optB88-vdW run on SrRu2GeP (I4mm), neutral Ge interstitial, 25-atom cell finished: electronic density of states near the Fermi level (within about 0.4 eV) = 0.362 states/eV per atom